r2SCAN+rVV10 gives amorphous 80TeO$_{2}$–20WO$_{3}$ (mol%) (remark: a learned potential made the glass) a volumetric mass density of 5.90 g/cm3.
HSE06 gives amorphous Si$_{0.92}$Sc$_{0.08}$O$_{1.063}$N$_{0.598}$ (remark: a learned potential made the glass) a calculated bandgap energy with band tails included of 4.646 eV.
r2SCAN+rVV10 gives amorphous 61.3Ta$_{2}$O$_{5}$–38.7SiO$_{2}$ (mol%) (remark: a learned potential made the glass) an ion-clamped dielectric constant of 3.68 and a static permittivity ε$_{s}$ of 14.5.
r2SCAN+rVV10 predicts that amorphous Hf41Si32Al27 oxide (remark: a learned potential made the glass; this method failed its lab check; its conductivities tend to be low) has a thermal conductivity (Allen-Feldman, 100 K) of 0.328 W m⁻¹ K⁻¹, a thermal conductivity (Allen-Feldman, 150 K) of 0.461 W m⁻¹ K⁻¹, a thermal conductivity (Allen-Feldman, 200 K) of 0.563 W m⁻¹ K⁻¹, a thermal conductivity (Allen-Feldman, 250 K) of 0.639 W m⁻¹ K⁻¹, a thermal conductivity (Allen-Feldman, 400 K) of 0.773 W m⁻¹ K⁻¹ and a thermal conductivity (Allen-Feldman, 500 K) of 0.819 W m⁻¹ K⁻¹.